DFT results

NH₂ on amorphous Al₂O₃ bearing 7.2 nm⁻² F (intact molecule, surface coverage 0.90 nm^-2) was studied in r2SCAN+rVV10 (remark: one small patch, and a learned potential made the glass; the surface is metastable, as it has a lower form), where its shortest N-Al bond length between adsorbate and surface equals 1.99 Å and its largest adsorption-induced change in N-H bond length equals -0.007 Å.